Computed values

monoclinic HfO2 (P21/c), Sc on Hf's site next to interstitial Li, in its lowest form at each charge by DD-r2SCAN (remark: the supercell may bias an open shell's anisotropy; not checked against measurements) -> slope of the formation energy with tensile biaxial strain in the (001) plane (charge +1, Fermi level at the valence band top) -28 meV/%, slope of the formation energy with tensile strain under uniaxial stress along [100] (charge +1, Fermi level at the valence band top) -7 meV/%
monoclinic ZrO$_2$, calcium substituting for zirconium neighboring tantalum substituting for zirconium (Ca$_{\mathrm{Zr}}$–Ta$_{\mathrm{Zr}}$), energetically preferred configuration in each charge state by DFT (r2SCAN) (remark: the supercell may bias an open shell's anisotropy; not checked against measurements) -> slope of the formation energy with tensile biaxial strain in the (001) plane (charge -2, Fermi level at the valence band top) -145 meV/%, slope of the formation energy with tensile strain under uniaxial stress along [100] (charge -2, Fermi level at the valence band top) -108 meV/%
rutile SnO$_2$ (No. 136), cadmium substituting for tin (Cd$_{\mathrm{Sn}}$), energetically preferred configuration in each charge state by hybrid DFT (HSE06) (remark: the supercell may bias an open shell's anisotropy; not checked against measurements) -> slope of the formation energy with tensile biaxial strain in the (001) plane (charge -1, Fermi level at the valence band top) -105 meV/%, slope of the formation energy with tensile strain under uniaxial stress along [100] (charge -1, Fermi level at the valence band top) -22 meV/%
hexagonal La$_2$O$_3$ (No. 164), zirconium substituting for lanthanum neighboring a vacancy on the lanthanum sublattice (Zr$_{\mathrm{La}}$–V$_{\mathrm{La}}$), energetically preferred configuration in each charge state by DD-r2SCAN (remark: the supercell may bias an open shell's anisotropy; not checked against measurements) -> slope of the formation energy with tensile biaxial strain in the (001) plane (charge -3, Fermi level at the valence band top) -139 meV/%, slope of the formation energy with tensile strain under uniaxial stress along [100] (charge -3, Fermi level at the valence band top, minimum over orientations) -42 meV/%, slope of the formation energy with tensile strain under uniaxial stress along [100] (charge -3, Fermi level at the valence band top, maximum over orientations) -13 meV/%
MgO (Fm-3m), Re on Mg's site, in its lowest form at each charge by DFT (r2SCAN) (remark: the supercell may bias an open shell's anisotropy; not checked against measurements) -> slope of the formation energy with tensile biaxial strain in the (001) plane (charge +1, Fermi level at the valence band top, minimum over orientations) -76 meV/%, slope of the formation energy with tensile biaxial strain in the (001) plane (charge +1, Fermi level at the valence band top, maximum over orientations) -46 meV/%, slope of the formation energy with tensile strain under uniaxial stress along [110] (charge +1, Fermi level at the valence band top, minimum over orientations) -36 meV/%, slope of the formation energy with tensile strain under uniaxial stress along [110] (charge +1, Fermi level at the valence band top, maximum over orientations) -22 meV/%
β-Ga$_2$O$_3$, beryllium substituting for gallium neighboring hafnium substituting for gallium (Be$_{\mathrm{Ga}}$–Hf$_{\mathrm{Ga}}$), energetically preferred configuration in each charge state by DD-r2SCAN (remark: the supercell may bias an open shell's anisotropy; not checked against measurements) -> slope of the formation energy with tensile biaxial strain in the (001) plane (charge +1, Fermi level at the valence band top) 3 meV/%, slope of the formation energy with tensile strain under uniaxial stress along [100] (charge +1, Fermi level at the valence band top) 2 meV/%
HfSiO$_4$ (No. 141), cobalt substituting for hafnium (Co$_{\mathrm{Hf}}$), energetically preferred configuration in each charge state by DD-r2SCAN (remark: the supercell may bias an open shell's anisotropy; not checked against measurements) -> slope of the formation energy with tensile biaxial strain in the (001) plane (charge -1, Fermi level at the valence band top) 163 meV/%, slope of the formation energy with tensile strain under uniaxial stress along [100] (charge -1, Fermi level at the valence band top, minimum over orientations) 53 meV/%, slope of the formation energy with tensile strain under uniaxial stress along [100] (charge -1, Fermi level at the valence band top, maximum over orientations) 102 meV/%
alpha-quartz SiO2 (P3221), vacancy of Si next to interstitial H, in its lowest form at each charge by DD-r2SCAN (remark: the supercell may bias an open shell's anisotropy; depends on the cell's size; not checked against measurements) -> slope of the formation energy with tensile biaxial strain in the (001) plane (charge +1, Fermi level at the valence band top) -73 meV/%, slope of the formation energy with tensile strain under uniaxial stress along [100] (charge +1, Fermi level at the valence band top, minimum over orientations) -103 meV/%, slope of the formation energy with tensile strain under uniaxial stress along [100] (charge +1, Fermi level at the valence band top, maximum over orientations) 20 meV/%
cubic Sc2O3 (Ia-3), N on O's site next to interstitial H, in its lowest form at each charge by DD-r2SCAN (remark: the pair may not be bound; the supercell may bias an open shell's anisotropy; not checked against measurements) -> slope of the formation energy with tensile biaxial strain in the (001) plane (charge +3, Fermi level at the valence band top, minimum over orientations) -212 meV/%, slope of the formation energy with tensile biaxial strain in the (001) plane (charge +3, Fermi level at the valence band top, maximum over orientations) -19 meV/%, slope of the formation energy with tensile strain under uniaxial stress along [110] (charge +3, Fermi level at the valence band top, minimum over orientations) -103 meV/%, slope of the formation energy with tensile strain under uniaxial stress along [110] (charge +3, Fermi level at the valence band top, maximum over orientations) 22 meV/%
CaF$_2$ (calcium fluoride) (No. 225), yttrium substituting for calcium neighboring a vacancy on the calcium sublattice (Y$_{\mathrm{Ca}}$–V$_{\mathrm{Ca}}$), energetically preferred configuration in each charge state by hybrid DFT (HSE06) (remark: the supercell may bias an open shell's anisotropy; not checked against measurements) -> slope of the formation energy with tensile biaxial strain in the (001) plane (charge 0, minimum over orientations) -98 meV/%, slope of the formation energy with tensile biaxial strain in the (001) plane (charge 0, maximum over orientations) -22 meV/%, slope of the formation energy with tensile strain under uniaxial stress along [110] (charge 0, minimum over orientations) -26 meV/%, slope of the formation energy with tensile strain under uniaxial stress along [110] (charge 0, maximum over orientations) -3 meV/%
θ-Al$_2$O$_3$ (No. 12), hafnium substituting for aluminum neighboring magnesium substituting for aluminum (Hf$_{\mathrm{Al}}$–Mg$_{\mathrm{Al}}$), energetically preferred configuration in each charge state by DD-r2SCAN (remark: the supercell may bias an open shell's anisotropy; not checked against measurements) -> slope of the formation energy with tensile biaxial strain in the (001) plane (charge +1, Fermi level at the valence band top) -353 meV/%, slope of the formation energy with tensile strain under uniaxial stress along [100] (charge +1, Fermi level at the valence band top) -89 meV/%
HfZrO$_4$ (hafnium zirconium oxide) (No. 7), magnesium substituting for hafnium neighboring tungsten substituting for hafnium (Mg$_{\mathrm{Hf}}$–W$_{\mathrm{Hf}}$), ordered alloy, lowest-energy configuration for each charge state by DFT (r2SCAN) (remark: the supercell may bias an open shell's anisotropy; not checked against measurements) -> slope of the formation energy with tensile biaxial strain in the (001) plane (charge -1, Fermi level at the valence band top) 56 meV/%, slope of the formation energy with tensile strain under uniaxial stress along [100] (charge -1, Fermi level at the valence band top) 30 meV/%